DFT results

Task: estimate the GGA-PBEsol result for SrPt2Al2 [I4/mmm].
Answer: formation enthalpy -0.96 eV/atom

Task: estimate the r2SCAN+rVV10 result for MgMnGe [P4/nmm].
Answer: formation enthalpy -0.31 eV/atom

Q: What does r²SCAN give for Os2TaGa [Fm-3m]?
A: The formation enthalpy is -0.39 eV/atom.

Q: What does r²SCAN give for KBi(CO3)2 [C2/c]?
A: The formation enthalpy is -1.60 eV/atom.